| compound | space group | case | theory | remark | close anti-site pair energy [eV] |
|---|---|---|---|---|---|
| rhombohedral CrPdO2 | R-3m | pair of Cr_Pd and Pd_Cr antisite defects, charge: 0 | r2SCAN+U | - | 3.73 |
| Ag2MgSnS4 | P-42m | Ag and Mg on each other's sites, charge: 0 | DFT-r2SCAN | - | 0.27 |
| cubic Sr2NF | Fd-3m | pair of F_N and N_F antisite defects, charge: 0 | DFT-r2SCAN | - | 0.80 |
| orthorhombic Cu2Y | Imma | pair of Cu_Y and Y_Cu antisite defects, charge: 0 | DFT-r2SCAN | - | 2.86 |
| tetragonal MnSrSbF | P4/nmm | pair of Mn_Sb and Sb_Mn antisite defects, charge: 0 | DFT-r2SCAN | - | 5.10 |
| hexagonal Al2Pd4YCa | P-6m2 | pair of Ca_Y and Y_Ca antisite defects, charge: 0 | DFT-r2SCAN | - | 0.05 |
| TaPd9In2 | P4/mmm | In and Ta on each other's sites, charge: 0 | DFT-r2SCAN | - | 0.28 |
| rhombohedral Rh8ScY3 | R3m | pair of Sc_Y and Y_Sc antisite defects, charge: 0 | DFT-r2SCAN | - | -0.05 |
| tetragonal CoZr2 | I4/mcm | pair of Co_Zr and Zr_Co antisite defects, charge: 0 | DFT-r2SCAN | - | 2.21 |
| tetragonal BiY2O2 | I4/mmm | pair of Bi_Y and Y_Bi antisite defects, charge: 0 | DFT-r2SCAN | - | 7.80 |
| BaPtAs | P213 | As and Pt on each other's sites, charge: 0 | r2SCAN+rVV10 | - | 1.89 |
| Hg5Se4S | R3m | S and Se on each other's sites, charge: 0 | r2SCAN+rVV10 | - | -0.06 |
| NiAs-type SnPt | - | pair of Pt_Sn and Sn_Pt antisite defects, charge: 0 | DFT-r2SCAN | - | 3.15 |
| Mg3BN3 | P4/mmm | B and Mg on each other's sites, charge: 0 | DFT-r2SCAN | ends as another defect, in which an exchanged atom lies far from the site that it was given | 2.96 |
| orthorhombic InRhCa | Pnma | pair of Ca_In and In_Ca antisite defects, charge: 0 | DFT-r2SCAN | - | 1.33 |
| FeCoAl12 | Amm2 | Co and Fe on each other's sites, charge: 0 | DFT-r2SCAN | - | 0.00 |
| rhombohedral Nb3TaLi4O12 | R3 | pair of Nb_Ta and Ta_Nb antisite defects, charge: 0 | DFT-r2SCAN | - | -0.02 |
| FeCo4Ga3 | P4/mmm | Fe and Ga on each other's sites, charge: 0 | DFT-r2SCAN | - | 0.39 |
| hexagonal Laves phase Co2Mg | - | pair of Co_Mg and Mg_Co antisite defects, charge: 0 | DFT-r2SCAN | - | 1.18 |
| Bi5Fe2O12 | C2/m | Bi and Fe on each other's sites, charge: 0 | r2SCAN+U | Another defect let the crystal relax to a form that is 2 meV per atom lower, so the crystal is unstable at 0 K, and these numbers are for the undistorted form | 0.48 |
| tetragonal W3Si4 | I4/mmm | pair of Si_W and W_Si antisite defects, charge: 0 | DFT-r2SCAN | - | 4.44 |
| HfGeTe | P4/nmm | Ge and Te on each other's sites, charge: 0 | DFT-r2SCAN | - | 2.84 |
| rhombohedral YbOCl | R-3m | pair of Cl_O and O_Cl antisite defects, charge: 0 | r2SCAN+rVV10 | - | 3.30 |
| orthorhombic AlGaZnO4 | Imma | pair of Al_Ga and Ga_Al antisite defects, charge: 0 | DFT-r2SCAN | - | -0.05 |
| delafossite CuLaO2 | R-3m | pair of Cu_La and La_Cu antisite defects, charge: 0 | DFT-r2SCAN | ends as another defect, in which an exchanged atom lies far from the site that it was given | 3.77 |
| TiSnO4 | Cm | Sn and Ti on each other's sites, charge: 0 | DFT-r2SCAN | - | -0.13 |
| monoclinic MoTe2 | P2_1/m | pair of Mo_Te and Te_Mo antisite defects, charge: 0 | r2SCAN+rVV10 | - | 4.51 |
| tetragonal VHfGe | P4/nmm | Hf–V exchange defect, charge: 0 | DFT-r2SCAN | - | 1.89 |
| TlEuS2 | R-3m | Eu and Tl on each other's sites, charge: 0 | r2SCAN+rVV10 | - | -0.15 |
| monoclinic Sc6CN2 | C2/m | pair of C_N and N_C antisite defects, charge: 0 | DFT-r2SCAN | - | -0.08 |
| D019 Cd3Mg | - | pair of Cd_Mg and Mg_Cd antisite defects, charge: 0 | DFT-r2SCAN | - | 0.24 |
| orthorhombic HfSrO3 | Pnma | pair of Hf_Sr and Sr_Hf antisite defects, charge: 0 | DFT-r2SCAN | - | 4.59 |